Calculated properties

* InGaZnO₄ (amorphous), In atom (neighbours O at 2.00, 2.07, 2.09 and 2.16 Å; nearest metal Zn at 3.13 Å; 2.24 Å from the defect) at an O vacancy (charge +2; the missing O was bonded to 2 In and 1 Zn; nearest metals Zn at 2.1 Å, In at 2.2 Å, In at 2.4 Å, Ga at 3.1 Å and Ga at 3.4 Å): DFT-r2SCAN (remark: not checked against measurements; a learned potential made the glass; without the cell's charged background, about 0.2 eV higher per unit of positive charge; with the core hole its sign may differ) initial-state In 1s core-level binding energy shift relative to the In average in the defect-free film 0.45 eV, initial-state contribution to the In 1s binding energy shift, referenced to the same atom with no defect present 0.78 eV